Calculated properties

## CsAg₂I₃ (space group Cmcm)
DFT (PBEsol) results
bulk elastic modulus: 11 GPa

## MgCd₂Zn₃O₆ (space group P31m)
r2SCAN+D4 results
bulk elastic modulus: 130 GPa

## RbAuI2Br (space group P-1)
DFT (PBEsol) results
bulk elastic modulus: 13 GPa

## Nb₂WCrN₂ (space group P4mm)
PET-OMat-S (machine-learned potential) results
bulk elastic modulus: 285 GPa

## Ga₃Al₃As₃Sb₂P (space group P31m)
MACE-MPA-0+D3(BJ) (machine-learned potential) results
bulk elastic modulus: 75 GPa

## Ni₆TlAlN₂ (space group P4/mmm)
DFT (PBEsol) results
bulk elastic modulus: 207 GPa

## CsTlClBr (space group P4mm)
DFT (PBE) results
bulk elastic modulus: 11 GPa

## Si5GeSn4 (space group R3m)
GFN1-xTB (tight binding) results
bulk elastic modulus: 67 GPa